First-principles data

With evGW0@r2SCAN, we obtain for Cs2H2FI3 (space group Fmm2) a computed direct gap E_g,dir of 6.105 eV.
With GFN1-xTB (tight binding), we obtain for wurtzite GaP (uniaxial strain ∥ [11-20]: +1.6%, transverse dimensions constant) a ΔE vs. the undeformed cell of 2.187 meV/atom and a σ_uniaxial (tensile > 0) of 1.916 GPa.
Calculations on Ti3AuN (space group Pm-3m, No. 221) (+2% (001) biaxial strain) with PET-OMat-S (machine-learned potential) yield a ΔE vs. the undeformed cell of 10.91 meV/atom and a mean in-plane stress σ_∥ (positive = tensile) of 5.987 GPa.
Calculations on fluorite-type PtAl2 (space group Fm-3m, No. 225) (-2.4% [111] uniaxial strain) with rVV10+SOC (remark: without LO-TO splitting) yield a highest Γ-point phonon frequency of 280 cm⁻¹.
Calculations on Al4BAs3Sb2 (space group R3m, No. 160) (at 2 gigapascals) with HSE06 yield a computed bandgap of 0.00 eV.
Calculations on InAlSb2 (space group R3m, No. 160) with HSE06 (remark: without LO-TO splitting) yield a highest Γ-point phonon frequency of 323 cm⁻¹.
With r2SCAN, we obtain for Ta7Mo (space group Cmmm, No. 65) (-1.6% (010) biaxial strain) a cell parameter a of 6.477 Å, a lattice constant b of 13.39 Å, a lattice parameter c of 3.221 Å, a calculated density of 16.20 g/cm³, a mean nearest-neighbor separation of 2.804 Å and a shortest Mo–X distance (X in the first shell) of 2.779 Å.
With PET-MAD-S 1.6 (machine-learned potential), we obtain for Ti3GaC2 (space group P63/mmc) an enthalpy of formation of -0.96 eV atom⁻¹.
With r2SCAN, we obtain for NiRhF6 (space group R-3, No. 148) (-2.4% (0001) biaxial strain) a magnetic moment of 0.38 Bohr magnetons per atom.
With HSE06, we obtain for Pb4CdTe5 (space group I4/m, No. 87) a hole effective mass m_h* harmonically averaged over directions of 0.206 m_0.
With HSE03, we obtain for Pb2GeSn (space group P3m1, No. 156) (-2.4% (0001) biaxial strain) a computed bandgap of 0.00 eV.
With r2SCAN, we obtain for Fr2AgScBr2Cl4 (space group I4/mmm, No. 139) a hole effective mass m_h* harmonically averaged over directions of 0.806 m_0.
With r2SCAN, we obtain for B5As2P3 (space group R3m) a lowest q = 0 optical phonon frequency ν_opt (minus sign if imaginary) of 121.1 cm⁻¹, a relative permittivity ε_r (electronic contribution, averaged over directions) of 8.970, a n_avg (long-wavelength limit, mean over directions) of 2.995 and an optical anisotropy Δn (n_e − n_o) of 0.011.
With PBEsol, we obtain for Zr3Rh6Fe2Co (space group C2/m, No. 12) (remark: not the ground state; without LO-TO splitting) a highest Γ-point phonon frequency of 246 cm⁻¹.
Calculations on NbPtZn (space group P-6m2, No. 187) with PET-MAD-S 1.6 (machine-learned potential) yield an enthalpy of formation of -0.58 eV atom⁻¹.
With optB86b-vdW, we obtain for B5NAs4 (space group Imm2, No. 44) an electron effective mass m* of 0.36 m_0.
Calculations on RuPb (space group Pm-3m) with r2SCAN-L yield an atomic volume of 18.6 Å^3/atom.
Calculations on CuSb (space group Fm-3m, No. 225) with LDA yield a computed bandgap of 0.00 eV.
With PET-MAD-S 1.6 (machine-learned potential), we obtain for Ra2Be4AsP3 (space group Amm2, No. 38) an atomic volume of 19.6 Å^3/atom.
Calculations on In5GaN5As (space group P3m1) with PBEsol (remark: without LO-TO splitting) yield a highest Γ-point phonon frequency of 600 cm⁻¹.
With r2SCAN+D4+SOC, we obtain for Na3Sr3AsSb2 (space group P-62m, No. 189) an enthalpy of formation of -1.02 eV atom⁻¹.
Calculations on BaAuP (space group P63/mmc) with PBEsol yield an atomic volume of 24.8 Å^3/atom.
With PET-MAD-S 1.6 (machine-learned potential), we obtain for MgPbZnSnTe4 (space group P2/m) (on the lattice of MgPbCdSnTe4) (remark: without LO-TO splitting) a highest Γ-point phonon frequency of 175 cm⁻¹.
Calculations on Sc2Ir3Zn (space group P-3m1) with PBEsol yield a computed bandgap of 0.00 eV.